DFT results

According to RPBE, ordered Zn-for-Al substitution (1 per 8 Al sites) in aluminum nitride (space group No. 186) (wurtzite phase, neutral Al₇ZnN₈ cell with P3m1 symmetry, under uniaxial tensile stress in the [0001] direction) (remark: not checked against measurements; earlier instabilities weren't tested) has an ideal tensile strength (ITS, first local maximum in true stress) of 33.3 GPa, an engineering strain corresponding to the ideal tensile strength of 14.3 % and a relative change in theoretical tensile strength σth vs. the pure host of -6.1 %.